First-principles data

Q: What does DFT-r2SCAN give for TlEuMo2O8 in P4/nnc?
A: The atomic volume is 15.5 Å³ per atom.